First-principles data

r2SCAN run on rhombohedral MgGa₃ZrN₅ (No. 160) finished: volume = 11.9 Å³ per atom
r2SCAN run on orthorhombic Pt₂GaAl₂Ge (No. 62) finished: intermediate principal plasma energy normalized to the largest = 0.89, α_sol (flat surface) = 27 %, luminous transmittance in daylight (10 nm film) = 56 %, negative of the ratio of the real to the imaginary part of the permittivity at 800 nm = 2.80, reflectance at 800 nm = 88 %, reflectivity difference ΔR between polarisations at λ = 800 nm = 1 points
r²SCAN+D4 run on monoclinic AgBiGe₂Se₄ (No. 8) finished: volume = 24.0 Å³ per atom
r2SCAN run on rhombohedral Cu₃Mo₃AsS₃ (No. 148) finished: net magnetization = 0.00 μB per atom
r²SCAN+U run on tetragonal TiTaO₄ (No. 113), temperature: 300 (remark: without scattering by spins) finished: largest principal value of the r2SCAN+U BTE lattice thermal conductivity tensor at room temperature = 10.82 W/(m·K), orientation-averaged κph at room temperature with all elements monoisotopic (Boltzmann transport, r2SCAN with a Hubbard U correction) = 10.28 W/(m·K), BTE-calculated LTC along the a axis at room temperature using r2SCAN+U = 10.82 W/(m·K), κ_lat,b (300 K, BTE, r²SCAN+U) = 10.82 W/(m·K), κph ∥ c (300 K, BTE, r2SCAN with Hubbard U) = 9.10 W/(m·K)
r2SCAN run on tetragonal CdCrTe₂ (No. 122) finished: volume = 32.8 Å³ per atom
HSE06 run on Zn2BeSe2Br2 (P-421m) finished: computed smallest valence-to-conduction band separation at the same k-point = 3.81 eV, mass density = 3.31 g/cm³, formation energy with respect to competing phases = 35 meV atom⁻¹
r²SCAN+rVV10 run on SiS2F12 (Pnnm) finished: formation energy from the elements = -2.35 eV atom⁻¹
r2SCAN run on tetragonal Mo₂Al₂GeSi (No. 99) finished: shear elastic modulus = 103 GPa, elastic modulus = 258 GPa
HSE06 with spin-orbit coupling run on orthorhombic CsLiMg₃Bi₂Se (No. 39), donors: 10, acceptors: 10, bias: 0.3 finished: computed Eg^dir − Eg = 0.00 eV, conduction-band density of states mass md* on the n-type side = 0.27 m0
HSE06 run on monoclinic Ba₃Sr₂Ge₂N₆ (No. 15) finished: computed Eg = 2.55 eV
r²SCAN+rVV10 run on InSb4Te7 (P-3m1) finished: average interband ε2 from 800 to 2500 nm = 36.5, volume-normalized absorption cross-section of a small spherical particle in water, averaged over λ = 700–1350 nm = 2.3 μm² per μm³, volume-normalized absorption cross-section of a small spherical particle in water, averaged over λ = 400–700 nm = 7.4 μm² per μm³
G₀W₀@r²SCAN, with spin-orbit coupling where it matters, at 300 K run on moissanite-6H (silicon carbide) finished: m*_DOS (holes, G0W0) = 2.02 m0
PBE0 run on triclinic Sr₂Br₃F₁₃ (No. 2) finished: formation energy from the elements = -1.91 eV atom⁻¹
an optimally tuned hybrid (PBE-based) run on tetragonal ZnSi₇P₂ (No. 119) finished: tuned short-range exact-exchange mixing parameter = 23.3 %, spread Ω of the Wannier function used in the optimal tuning = 2.01 Å²
PBEsol run on orthorhombic TiCoB (No. 63) finished: volume = 10.3 Å³ per atom
r²SCAN+U run on double perovskite La₂NiTiO₆ finished: formation energy from the elements = -3.22 eV atom⁻¹
r2SCAN run on Li4Y2Zr3N7 (P-3m1) finished: mass density = 5.24 g/cm³, formation energy with respect to competing phases = 13 meV atom⁻¹, E_coh = 5.62 eV atom⁻¹, Fermi-level density of states = 0.11 per eV per atom
G0W0 with spin-orbit coupling run on rhombohedral thallium niobate (No. 160) finished: computed Eg = 2.62 eV
r2SCAN run on tetragonal Mg₁₇Cd₂₂Sb₅N₆ (No. 123) finished: net magnetization = 0.00 μB per atom
PBEsol run on cubic TaMn (No. 221) finished: net magnetization = 0.00 μB per atom
r2SCAN run on cubic Sc₄SbTe₃ (No. 221) finished: intermediate principal plasma energy normalized to the largest = 1, α_sol (flat surface) = 57 %, luminous transmittance in daylight (10 nm film) = 55 %, negative of the ratio of the real to the imaginary part of the permittivity at 633 nm = 0.00, reflectance at 633 nm = 27 %, reflectivity difference ΔR between polarisations at λ = 633 nm = 0 points
HSE06 run on rhombohedral AuGaO₂ (No. 166) finished: net magnetization = 0.00 μB per atom
TASK run on orthorhombic tin dioxide (No. 62) finished: computed min. direct gap minus Eg (TASK mGGA) = 0.00 eV
r2SCAN run on cubic Bi₁₂TiO₂₀ (No. 197) finished: mass density = 8.96 g/cm³, formation energy with respect to competing phases = -8 meV atom⁻¹, E_coh = 4.18 eV atom⁻¹ [expt.: density = 9.1 g/cm³ (sillenite, single crystal, pycnometry)]
r2SCAN run on monoclinic AgCuSb₂Se₄ (No. 14) finished: mass density = 5.91 g/cm³, formation energy with respect to competing phases = 15 meV atom⁻¹, E_coh = 2.98 eV atom⁻¹
r²SCAN+rVV10 run on orthorhombic silver aluminum selenide (No. 19) finished: formation energy from the elements = -0.69 eV atom⁻¹
r2SCAN run on tetragonal TlGaO₂ (No. 122) finished: formation energy from the elements = -1.54 eV atom⁻¹
r²SCANh run on KHI2 (I4/mcm) (remark: without LO-TO splitting) finished: highest optical phonon frequency at Γ = 707 1/cm
r2SCAN run on cubic RhAsTe (No. 198) finished: shear elastic modulus = 84 GPa, elastic modulus = 208 GPa
r2SCAN run on rhombohedral KBaBiTeO₆ (No. 146) finished: mass density = 6.66 g/cm³, formation energy with respect to competing phases = 11 meV atom⁻¹, E_coh = 4.26 eV atom⁻¹
r2SCAN run on orthorhombic Zr₃AlN (No. 63) finished: computed Eg = 0.00 eV